First-principles data

compound & symmetry & system & theory & CBM depth below vacuum [eV] \\
\hline
SnSiGe2 & R3m & (11-20) surface, 6.2 Å film, hydrogen-capped & DFT-PBE & 3.18 \\
CrNbO4 & I-4m2 & (100) surface, 7.7 Å film & DFT (LDA) & 4.99 \\
GeS & - & two-dimensional structure & DFT (LDA) & 3.50 \\
YScN2 & - & thin film exposing the (110) face, ~10 Å thick ({100} of the parent cubic lattice), outermost Y replaced by In & DFT-PBEsol & 3.92 \\